Calculations on Y2Fe3RuGe4 [C222] with MACE-MPA-0 (machine-learned potential) yield a Hill shear modulus of 37.66 GPa, a VRH Young's modulus of 99.85 GPa, a Voigt-Reuss-Hill Poisson ratio ν_VRH of 0.326, a longitudinal sound velocity v_l (polycrystalline) of 4.439 km s⁻¹, a transverse wave speed c_T in a polycrystalline solid of 2.257 km s⁻¹ and a Debye temperature (elastic) of 295.5 K.

Calculations on TlSbF4 [C2] with r2SCAN yield a Hill shear modulus of 7.26 GPa, a VRH Young's modulus of 19.30 GPa and a longitudinal sound velocity v_l (polycrystalline) of 2.215 km s⁻¹.

With PBEsol, we obtain for delafossite copper scandium oxide [R-3m] a Hill shear modulus of 45.96 GPa, a VRH Young's modulus of 125.0 GPa, an elastic constant C11 of 216.7 GPa, an elastic constant C12 of 72.22 GPa and an elastic constant C13 of 108.6 GPa.

Calculations on UAu2B2C [I4/mmm] with MACE-MPA-0 (machine-learned potential) yield a Hill shear modulus of 43.66 GPa, a VRH Young's modulus of 120.5 GPa, a highest phonon frequency at q = 0 for the cell used in the calculation of 1404 cm⁻¹ and a Voigt-Reuss-Hill Poisson ratio ν_VRH of 0.380.

With rVV10, we obtain for C6H22F4N2Sn [P-1] a Hill shear modulus of 6.70 GPa, a VRH Young's modulus of 17.25 GPa and a Voigt-Reuss-Hill Poisson ratio ν_VRH of 0.288.

Calculations on TaPd7 [C2/m] with SevenNet-l3i5 (machine-learned potential) yield a Hill shear modulus of 49.64 GPa, a VRH Young's modulus of 136.6 GPa, a Voigt-Reuss-Hill Poisson ratio ν_VRH of 0.376, a longitudinal sound velocity v_l (polycrystalline) of 4.510 km s⁻¹, a transverse wave speed c_T in a polycrystalline solid of 2.014 km s⁻¹ and a Debye temperature (elastic) of 270.1 K.

With rVV10, we obtain for Mo4Se2TeS5 [Cm] a Hill shear modulus of 25.79 GPa, a VRH Young's modulus of 64.82 GPa and a Voigt-Reuss-Hill Poisson ratio ν_VRH of 0.257.

With PET-OMat-S (machine-learned potential), we obtain for Ta5V3N6 [C2/m] a Hill shear modulus of 129.3 GPa, a VRH Young's modulus of 334.1 GPa, a Voigt-Reuss-Hill Poisson ratio ν_VRH of 0.292, a longitudinal sound velocity v_l (polycrystalline) of 6.027 km s⁻¹, a transverse wave speed c_T in a polycrystalline solid of 3.268 km s⁻¹ and a Debye temperature (elastic) of 485.4 K.